Calculated properties

When the reaction GeH4(g) → GeH3* + H* (dissociative adsorption) at two neighbouring top atoms (bare Si and bare Si) on otherwise H-saturated Si(111) (lateral cell area of 1.15 nm²) is calculated with RPBE//r²SCAN+rVV10 (remark: not checked against measurements), the precursor-state adsorption energy before reaction (negative = bound) is 0.02 eV and the energy change on going from the separated reactants to the product is -2.17 eV.